Computed values

crystal & symmetry & case & method & remark & result \\
\hline
TiB$_2$ (titanium boride) & P6/mmm, hexagonal & silver impurity atoms dissolved, Δμ$_i$ ≤ 0 and vacancy E$_f$ ≥ 0 as the only bounds on the rich limits, no limits from other compounds & PBEsol on r2SCAN geometries & not checked against measurements; may not be converged with the cell's size; this route is in doubt & equilibrium activation energy for diffusion by the interstitial mechanism, relative to its most stable site (Ti-rich limit) 8.10 eV; equilibrium activation energy for diffusion by the interstitial mechanism, relative to its most stable site (B-rich limit) 10.26 eV \\
Mo$_2$N (molybdenum nitride) & I4$_1$/amd, tetragonal & silicon impurity atoms dissolved, Δμ$_i$ ≤ 0 and vacancy E$_f$ ≥ 0 as the only bounds on the rich limits, no limits from other compounds & optB86b-vdW on r2SCAN geometries & not checked against measurements; the host's order may not be its lowest; the perfect host can distort, which makes this less sure; a lower, rearranged form of the interstitial may be missing; a lower, disordered structure isn't counted; this route is in doubt & equilibrium activation energy for diffusion by the interstitial mechanism, relative to its most stable site (Mo-rich limit) 4.70 eV; equilibrium activation energy for diffusion by the interstitial mechanism, relative to its most stable site (N-rich limit) 4.95 eV \\
ZrN (zirconium nitride) & Fm$\bar{3}$m, cubic & lithium impurity atoms dissolved, Δμ$_i$ ≤ 0 and vacancy E$_f$ ≥ 0 as the only bounds on the rich limits, no limits from other compounds & optB86b-vdW on r2SCAN geometries & not checked against measurements & equilibrium activation energy for diffusion by the interstitial mechanism, relative to its most stable site (Zr-rich limit) 4.46 eV; equilibrium activation energy for diffusion by the interstitial mechanism, relative to its most stable site (N-rich limit) 7.28 eV \\
Ti$_5$Si$_3$ (titanium silicide) & P6$_3$/mcm, hexagonal & copper impurity atoms dissolved, Δμ$_i$ ≤ 0 and vacancy E$_f$ ≥ 0 as the only bounds on the rich limits, no limits from other compounds & RPBE on r2SCAN geometries & not checked against measurements & equilibrium activation energy for diffusion by the interstitial mechanism, relative to its most stable site (Ti-rich limit) 1.51 eV; equilibrium activation energy for diffusion by the interstitial mechanism, relative to its most stable site (Si-rich limit) 1.16 eV \\
Ta$_2$C (tantalum carbide) & P$\bar{3}$m1, trigonal & cobalt impurity atoms dissolved, Δμ$_i$ ≤ 0 and vacancy E$_f$ ≥ 0 as the only bounds on the rich limits, no limits from other compounds & PBEsol on r2SCAN geometries & not checked against measurements & equilibrium activation energy for diffusion by the interstitial mechanism, relative to its most stable site (Ta-rich limit) 3.74 eV; equilibrium activation energy for diffusion by the interstitial mechanism, relative to its most stable site (C-rich limit) 4.74 eV \\
MoP (molybdenum phosphide) & P$\bar{6}$m2, hexagonal & copper impurity atoms dissolved, Δμ$_i$ ≤ 0 and vacancy E$_f$ ≥ 0 as the only bounds on the rich limits, no limits from other compounds & RPBE on r2SCAN geometries & not checked against measurements & equilibrium activation energy for diffusion by the interstitial mechanism, relative to its most stable site (Mo-rich limit) 4.02 eV; equilibrium activation energy for diffusion by the interstitial mechanism, relative to its most stable site (P-rich limit) 4.18 eV \\
HfB2 & P6/mmm & dissolved Cu, rich limits set by the pure elements or spontaneous vacancies, ignoring other compounds & PBEsol on r2SCAN geometries & not checked against measurements; may not be converged with the cell's size; this route is in doubt & equilibrium activation energy for diffusion by the interstitial mechanism, relative to its most stable site (Hf-rich limit) 8.95 eV; equilibrium activation energy for diffusion by the interstitial mechanism, relative to its most stable site (B-rich limit) 8.12 eV \\
TaC (tantalum carbide) & Fm$\bar{3}$m, cubic & germanium impurity atoms dissolved, Δμ$_i$ ≤ 0 and vacancy E$_f$ ≥ 0 as the only bounds on the rich limits, no limits from other compounds & optB86b-vdW on r2SCAN geometries & not checked against measurements & equilibrium activation energy for diffusion by the interstitial mechanism, relative to its most stable site (Ta-rich limit) 8.69 eV; equilibrium activation energy for diffusion by the interstitial mechanism, relative to its most stable site (C-rich limit) 9.28 eV \\